We ran HSE06 on Ta on Al's site in wurtzite AlN [P63mc] (charge -1, spin 3/2, about Cs symmetry, nucleus: N with 3 Al at 1.82 to 1.86 Å and 1 Ta at 2.08 Å, 2.08 Å from the atom with the most spin, mean of 2 alike) (remark: sensitive to the k-mesh; the sign means little, as η is near 1) and found that its e²Qq/h (¹⁴N) is 0.20 MHz and its η is 0.94.